First-principles data

DFT-r2SCAN predicts that a neutral Ni-on-W antisite in WCoNi2 [I-4m2] (32-atom cell, from the pure elements) has an E_f of 0.96 eV.

MACE-MPA-0 (machine-learned potential) predicts that tetragonal Co4 Ni15 Pt1 [P4/mmm] has a modulus of rigidity (Hill average) of 104.7 GPa, an E_VRH of 271.5 GPa, a C11 of 315.6 GPa, a C12 of 174.8 GPa, a C13 of 176.3 GPa and a C33 of 312.5 GPa.

DFT-PBEsol gives a neutral Mg vacancy in MgY3N [Pm-3m] (40-atom cell) a DOS near EF (about ±0.4 eV) of 0.887 states/eV per atom.

DFT-HSE06 gives tetragonal Ga1 In1 O6 W1 [P-42_1m] an enthalpy of formation of -1.88 eV per atom.

DFT-r2SCAN gives a neutral O interstitial in HfTa3C2 [P63/mmc] (48-atom cell) a DOS near EF (about ±0.4 eV) of 0.502 states/eV per atom.

DFT-HSE06 gives tetragonal Ag1 Ga3 Ge4 Sr2 [P-4m2] a DOS near EF (about ±0.4 eV) of 0.256 states/eV per atom.

HSEsol predicts that a (11-20) film of Cs4KH5 (about 9 Å thick (on the ordered crystal's own axes), with Rb for the outermost Cs) has a calculated direct band gap of 3.158 eV.

DFT-r2SCAN gives orthorhombic Al1 Rh3 [Pmmn] a DOS near EF (about ±0.4 eV) of 0.898 states/eV per atom.

r2SCAN+rVV10 gives Ga substituting for Al in Cs2AlF5 [P4/mmm] (1 in 4) an energy of substitution of 3.65 eV.

mBEEF predicts that hexagonal Ga1 Mg1 Pt2(11-20) [P6_3/mmc] (10.6-Å-thick slab) (remark: doubtful) has a DOS near EF (about ±0.2 eV) of 0.430 states/eV per atom.

DFT-r2SCAN gives the (100) surface of Au8InSn2 [C2/m] (14.7 Å film) an E_vac − EF of 4.54 eV.

DFT-HSE06 gives the (100) surface of ScCuB [Cmcm] (3.4 Å film) a calculated Eg of 0.00 eV.

MACE-MPA-0 (machine-learned potential) gives rhombohedral Al1 As2 Ga4 P3 [R3m] a modulus of rigidity (Hill average) of 40.95 GPa, an E_VRH of 104.9 GPa, a C11 of 142.2 GPa, a C12 of 53.16 GPa, a C13 of 45.06 GPa and a C33 of 146.2 GPa.

DFT-PBEsol gives tetragonal Ba1 Bi4 Mg2 Sr1 [I4mm] an atomic volume of 31.9 A^3/atom.

HSE12s gives Ru substituting for Sb in Cu3SbS4 [Pmn21] (1 in 4) a DOS near EF (about ±0.4 eV) of 0.185 states/eV per atom.

MS-B86bl predicts that lithium on the germanium site (LiGe) in thortveitite-type In2Ge2O7 (substituted fraction x = 1/6) has a total spin moment per cell of 3 Bohr magnetons and a largest atomic spin magnetic moment of 0.774 Bohr magnetons.